Compound; Symmetry; System; Theory; Density of states within about 0.4 eV of the Fermi level [states/eV per atom]
Al5Co; I4/mcm; neutral Al vacancy (VAl) (2-fold site), 24-site supercell; HSE06; 0.314
In3ZnBa; I4mm; neutral Ba vacancy (VBa), 25-site supercell; r2SCAN; 0.397
α-VIr; Cmmm; -; HSE06; 0.188
ZnRhCa; C2/m; -; r2SCAN; 0.518